Computed values

Ba3Mg6Pt3Ag2Au in Fmm2 by HSE06 hybrid DFT -> volume 25 Å³/atom
Cr$_4$CoIr$_3$C$_2$ in Cm by DFT (PBEsol) -> volume 11 Å³/atom